Simulation summary

According to HSE06, N on O's site in Pb4Zr3TiO12 [P1] (site 1a at 0.03 0.38 0.02) (remark: further charges may be stable) has a (3+/1−) transition level above the valence band of 1.35 eV and a (3+/1−) transition level below the conduction band of 2.62 eV.

According to r2SCAN, the La₃CuSnS₇(10-10) surface [P6₃] (outermost layer S, subsurface S and La) has a computed Eg,surf of 2.11 eV.